Calculated properties

[vdW-DF-C09] Ca2MgH4P2O10 (P-1, no. 2), +2% biaxial strain in the (001) plane, other dimensions held: m_e* = 0.46 m0
[PBE+D3(BJ)] LuAgSeTe (R3m, no. 160): m_e* = 0.27 m0
[MS2] lutetium pyrosilicate (Fd-3m, no. 227), -1% uniaxial strain along [110] (remark: doubtful): m_e* = 1.75 m0
[GLLB-SC] BiAlO3 (R3m): m_e* = 0.37 m0